First-principles data

Formula & Symmetry & Case & Method & Remark & Surface energy σ [J m⁻²] & measured \\
\hline
cubic iron(001) slab & Fm-3m & film 6.8 angstroms in thickness & DFT (PBEsol) & doubtful & 3.04 & Fe (Im-3m): mean surface energy = 2.1 J/m² (generally measured just below the melting point) \\
monoclinic ordered Hf$_{0.5}$Zr$_{0.5}$O$_2$(010) slab & P2$_1$/m & film 7.2 angstroms in thickness & SevenNet-l3i5+D3(BJ) (machine-learned potential) & - & 1.31 & - \\